Simulation summary

[rev-vdW-DF2] CHCH2CO adsorbed on Ir(100): minimum bond length from adsorbed-species carbon to surface iridium = 2.05 Å, longest intra-adsorbate C-H bond length = 1.11 Å, longest C–C bond in the adsorbed species = 1.53 Å, C–O bond length in the adsorbate = 1.21 Å